compound & case & method & remark & energy relative to AbA BcB stacking [meV per unit cell] & interlayer gap Δz between the interfacial atomic planes [Å] \\
\hline
bilayer of H-WSeTe (Te-W-Se from the bottom) on H-WSeTe (Se-W-Te from the bottom) midway between AbA BcB and AbA CaC stacking & sites labeled bottom to top, uppercase for anions and lowercase for cations & optB86b-vdW & not checked against measurements; sensitive to the choice of valence shells & 16.82 & 3.692 \\